scandium-doped GaAs (F-43m) with a dopant concentration of 3.4×10²⁰ atoms/cm³ (1.56% of the gallium replaced), neutral dopants on a regular lattice, r2SCAN cell of the dopant-free crystal, SOC off by DFT-r2SCAN (remark: not checked against measurements) => mean E − E_VBM of the Sc d level in the CB 1.87 eV, lower edge of the resonant Sc d level in the CB with respect to the VBM 1.63 eV, energy above the valence band edge of the top of the Sc d level in the conduction band 2.22 eV, electron occupancy of the resonant Sc d level in the CB 0.0 %, Sc contribution to the Sc d-derived level in the conduction band 51 %
gaseous CoCp(PMe3)⁺, quartet, cation of: (cyclopentadienyl)(trimethylphosphine)cobalt by ωB97X-D3(BJ) => shortest central atom–ligand distance d(Co–C) 2.136 Å, max. central atom-ligand distance d(Co-C) 2.256 Å, Co-P internuclear distance 2.318 Å, Cp–Co–P bond angle 143 deg
2-atom Nb cluster on α-SiO2(101) (cristobalite) with a surface F density of 4.9 nm⁻², most stable structure located, not reacted with the substrate by HSE06+D3(BJ)//r2SCAN+rVV10 (remark: the same calculation in r2SCAN+rVV10 missed its lab check; rests on an intact structure that is metastable against reacting with the surface; the flat form isn't level) => energy gain per atom on clustering of isolated adatoms (positive if clustering is favorable) 1.90 eV, E_(N−1) + E1 − EN (adsorbed clusters and isolated adatom) 3.79 eV, Eb = (E_slab + n E_atom − E_cluster/slab)/n 2.34 eV
amorphous indium gallium zinc oxide with an atomic ratio of In:Ga:Zn = 2:3:1, In atom (bonded to 5 O; 3.68 Å from the defect) at an O vacancy (charge +2; the missing O was bonded to 2 In, 1 Ga and 1 Zn; nearest metals In at 2.3 Å, In at 2.6 Å, Zn at 2.7 Å, Ga at 2.7 Å and In at 3.4 Å) by DFT-r2SCAN (remark: not checked against measurements; a learned potential made the glass; without the cell's charged background, about 0.2 eV higher per unit of positive charge; with the core hole its sign may differ) => In 1s XPS binding energy shift (initial-state approximation) referenced to the mean of all In sites in the defect-free film 0.04 eV, change in the atom's initial-state In 1s binding energy on introducing the defect -0.15 eV
clean (110) surface of molybdenum, surface Mo atom (bonded to 10 Mo, and to C and Co of the adsorbate; level with the adsorbate-free surface's top heavy atom) beside the adsorbed product of the step CCTBA → CO* + C11H10Co2O5* (CCTBA dissociates at its Co-C bond), adsorbate coverage of 0.89 per nm² by PBEsol ΔSCF on r2SCAN+rVV10 geometries (remark: its lab check passed, but had no case like this; the product may have lower forms) => BE(Mo 3d5/2) relative to the Fermi edge with single-line experimental calibration 227.76 eV, Mo 3d5/2 binding energy shift relative to the substrate peak -0.13 eV
borosilicate glass with four B to 15 Si (modelled as Si30B8O72), reaction B-O + HCl → B-Cl + H-O of one molecule with one B-O bond, at one 1.36 Å bond picked as typical, with the attacked B bonded to 3 O, and the leaving O to 1 B and 1 Si at an angle of 143° to the bond by transition-state theory on r2SCAN+rVV10 (remark: not checked against measurements; the glass is a bond-switching model; the highest of 2 saddles; no tunnelling or back reaction) => log10 of the pre-exponential factor in s⁻¹ at 900 °C, including the zero-point contribution 12.4
orthorhombic Pca2₁ Hf0.5Zr0.5O2, epitaxially strained to the (011) plane of the polar phase at +1% biaxial strain, in its own lowest-energy orientation, single Hf16Zr16O64 SQS by DFT-PBEsol (remark: not checked against measurements) => energy relative to the polar o-phase (Pca2_1) film 0.0 meV per formula unit
near-interface V_O–H complex for SiO2 on Si0.75Ge0.25(001) pseudomorphically strained to Si, within non-crystalline SiO2, 1.8 Å from interface no. 1 by TASK (remark: one site in one model; shallow levels aren't counted; its depth differs with its charge) => lowest-energy charge state with the Fermi level at the Si0.75Ge0.25 valence band edge 1 e, stable charge state for the Fermi level at the Si0.75Ge0.25 conduction band minimum -1 e
Al in place of Mo at the coincidence heterointerface of tetragonal MoSi2(110) and O-terminated trigonal α-quartz SiO2(0001), solute coverage 1 atom per 1.59 nm², 9:7 coincidence cell, 19° rotation, SiO2 strained 4.4% and 4% by DFT-PBEsol (remark: the same calculation in r2SCAN missed its lab check; an idealized interface, with no sites tried inside the SiO2; the partner has distorted; the conductor would break within itself first; the fracture surfaces are metastable; the bare oxygen-rich face may have a lower form) => Rice-Wang strengthening energy per solute atom (positive = strengthening, negative = embrittling), solute remaining on the MoSi2 surface -0.58 eV
magnesia (No. 225), B–B complex (B_Mg–B_Mg), charge 0, atom: Mg with 6 O at 1.97 to 2.13 Å and 1 B at 2.48 Å, 2.5 Å from the defect by r2SCAN ΔSCF (remark: such values missed their lab check, which had only other elements; the frozen core may make Mg's shifts 10 to 20% too large) => ΔBE(Mg 2p) vs. defect-free bulk -0.22 eV, initial-state Mg 2p binding-energy shift with respect to the pristine crystal -0.18 eV, core-hole screening component of the magnesium 2p XPS chemical shift vs. the defect-free crystal -0.04 eV
ordered Ga0.75Al0.25P (No. 215), Y-for-Al substitution (Y_Al), ordered phase of the alloy, optimal growth conditions for incorporation, chemical potentials of -2.7 eV (Y) and -0.44 eV (Al) relative to their elemental references by r2SCAN with HSE06 band edges (remark: not converged with the cell's size; not checked against measurements) => formation energy at the VBM for charge state +1 2.85 eV
β-Si3N4(0001), surface coverage 6.0 NH2 nm⁻² and 6.0 NH nm⁻², reaction N-H* + Sb(NMe2)3 → N-Sb(NMe2)2* + HNMe2 (first ligand exchange), in-plane supercell area 1.50 nm² by RPBE//r2SCAN+rVV10 (remark: not checked against measurements; includes a rearrangement after desorption) => desorption energy of the gas-phase product -1.12 eV
amorphous In-Ga-Zn oxide (In:Ga:Zn = 2:1:1), nearest metal to an H on metal at an O vacancy holding two H (charge 0) by HSE06 on r2SCAN geometries (remark: such values missed their lab check, which had only other elements; a learned potential made the glass; some sites include a lasting rearrangement of the glass) => average absolute ¹¹⁵In quadrupole coupling constant C_Q over 8 sites occupied by In 267 MHz, magnitude of the ¹¹⁵In NQCC C_Q, lowest of 8 In-occupied sites 121 MHz, ¹¹⁵In quadrupole coupling e²qQ/h (C_Q), largest magnitude among 8 sites occupied by In 398 MHz, ¹¹⁵In NQCC (C_Q) magnitude scatter (1σ, N = 8 In sites) 90 MHz, average absolute quadrupolar coupling constant C_Q of In-115, 5 sites bonded to 4 O and 1 H 292 MHz, average absolute quadrupolar coupling constant C_Q of In-115, 3 sites bonded to 5 O and 1 H 224 MHz
shorted KNbO3 FeCAP (P4mm phase, (001) orientation) with SrO-terminated SrNbO3(001) on both sides, 17 cation planes thick, ending in NbO2, cubic perovskite SrNbO3 strained to fit the film, started as one domain, polarity named as it started, planes counted from the interface that the polarization points away from by r2SCAN+rVV10 (remark: not checked against measurements; the film split into two opposed domains, so its polarization and field are only means) => DOS at the Fermi level in cation layer 13 0.79 per eV per cation, DOS at the Fermi level in cation layer 14 0.0098 per eV per cation, DOS at the Fermi level in cation layer 15 0.72 per eV per cation, DOS at the Fermi level in cation layer 16 0.0076 per eV per cation, DOS at the Fermi level in cation layer 17 0.30 per eV per cation
MFM capacitor at V = 0 (film: Pca21 Hf0.5Zr0.5O2 (001), both electrodes: ZrN (111) with N termination), film of 8 cation layers, ordered alloy, rock-salt ZrN strained to the film lattice, abrupt monodomain model, polarization zero in cubic fluorite, planes indexed from the interface at the tail of P by r2SCAN+rVV10 (remark: not checked against measurements; the electrode is strained by up to 6.7%; an electrode reconstructed) => DOS at the Fermi level in cation layer 7 0.00081 per eV per cation, DOS at the Fermi level in cation layer 8 0.013 per eV per cation
gas-phase Ru(cod)(CO)2 + CH3OH oxidative addition yielding RuH(CH3O)(cod)(CO)2, cod: 1,5-cyclooctadiene by ωB97X-D3(BJ) => q(Ru) (Hirshfeld, reactant 1) 0.24 e, internuclear distance of the reacting O–H bond in the second reactant 0.96 Å, MBO of the reacting O–H bond in reactant 2 0.98, Hirshfeld partial charge on the O atom of the second reactant -0.26 e
gaseous Hf(C9H19O4Si2)2(OSiMe3)2 (C9H19O4Si2 has SMILES C[Si](C)(C)OC(=O)C=C([O-])O[Si](C)(C)C), from the crystal with space group C2/c, 2 formula units per primitive cell, hypothetical packing copied from the Zr analogue by rev-vdW-DF2 => dipole moment 1.59 D, lowest harmonic vibrational frequency 16 1/cm, mean r(Hf–O) 2.076 Å
interstitial Mo in amorphous La2O3, +1 charge state, average over supercells by HSE06 on r2SCAN geometries (remark: not checked against measurements; a learned potential made the glass; a saddle is unconfirmed; a lower path may be missing) => Em for migration 10 Å away from the lowest-energy site 3.03 eV
4H-silicon carbide, F–Ge complex (F_C–Ge_Si), 4H polytype, charge 0, spin 1/2, on the hexagonal site of Si and the quasi-cubic site of C, about C1 symmetry, nucleus: C with 4 Si at 1.87 to 1.90 Å, 4.41 Å from the atom with the most spin by r2SCAN on HSE06 geometries => site spin magnetisation (Voronoi-cell integration) 0.018 electrons
amorphous indium gallium zinc oxide with an atomic ratio of In:Ga:Zn = 5:1:6, 11 non-hydroxyl O atoms (those within 4 Å of the defect) at interstitial H (charge +1; as a hydroxyl; nearest metals Ga at 2.6 Å, In at 2.7 Å, In at 2.8 Å, In at 2.9 Å and Zn at 3.3 Å) by DFT-r2SCAN (remark: not checked against measurements; a learned potential made the glass; without the cell's charged background, about 0.2 eV higher per unit of positive charge) => mean O 1s binding energy shift in the initial-state approximation, relative to the same atoms without the defect 0.11 eV
monoclinic hafnia (No. 14), N–Sc complex (N_O–Sc_Hf), charge +1, spin 1/2, on the O site with 3 Hf at a mean 2.08 Å, about C1 symmetry, nucleus: N with 1 O at 1.39 Å, 1 Sc at 2.13 Å and 1 Hf at 2.22 Å, part of the defect and with the most spin by DFT-HSE06 => isotropic ¹⁴N hfcc 33.1 MHz, ¹⁴N anisotropic hyperfine constant b (A∥ = a + 2b) 40.5 MHz, ¹⁴N nuclear quadrupole coupling constant -7.33 MHz, η 0.49, site spin magnetisation (Voronoi-cell integration) 0.792 electrons, site-projected net spin of s character (PAW sphere) 0.022 electrons
gaseous Bi(OH), name: hydroxobismuth by binary-encounter-Bethe (BEB) theory on G0W0 levels//ωB97X-D3(BJ) (remark: not checked against measurements) => electron energy at the ionization cross section maximum 61 eV
N replacing O, plus added H, near the interface of an amorphous Al2O3 layer on amorphous In3GaZn2O8, within non-crystalline In3GaZn2O8, 2.4 Å from interface no. 1 by DFT-r2SCAN (remark: one site in one model; includes a wider rearrangement of the stack; its depth differs with its charge; the passivant doesn't stay bonded at the defect; not checked against measurements) => H binding energy at fixed charge state q = +5 (free-atom reference, positive = bound) 3.06 eV, energy released on binding a free H atom, with the Fermi level at the valence-band maximum of amorphous In3GaZn2O8 3.28 eV, E_bind of H (isolated-atom reference, positive = stable against loss of the atom), EF at mid-gap of amorphous In3GaZn2O8 3.06 eV
non-crystalline Ga-Zn oxide of metal composition Ga:Zn = 5:1, Ga atom (bonded to 4 O; to 5 O without the defect; 3.95 Å from the defect) at an O vacancy (charge 0; the missing O was bonded to 2 Ga and 1 Zn; nearest metals Ga at 1.3 Å, Zn at 1.8 Å, Ga at 2.4 Å, Ga at 2.9 Å and Zn at 3.5 Å) by DFT-r2SCAN (remark: not checked against measurements; a learned potential made the glass; with the core hole its sign may differ) => Ga 1s XPS binding energy shift (initial-state approximation) referenced to the mean of all Ga sites in the defect-free film -0.12 eV, change in the atom's initial-state Ga 1s binding energy on introducing the defect 0.28 eV